Calculated properties

1. 8H-SiC: G₀W₀@r²SCAN, with spin-orbit coupling where it matters, averaged at 300 K, over all directions mean hole mass by G0W0 1.22 mₑ [observed: SiC (6H, P63mc): hole mass = 1 m_e]